Calculated properties

Cu3PSe4 (copper selenophosphate) in P-43m by hybrid DFT (HSE06) → formation energy per atom -0.23 eV per atom
Ru2CO in I41/amd by DFT-PBEsol → formation energy per atom 0.33 eV per atom